Simulation summary

perovskite-type SrTiO3/LaAlO3 superlattice with (001) interfaces, alternating layers 3 and 1 cation planes thick, mechanically free / HSE06 on r2SCAN+rVV10 geometries (remark: not checked against measurements) / energy with respect to 0.75 SrTiO3 + 0.25 LaAlO3 in their perovskite phases 30.0 meV per formula unit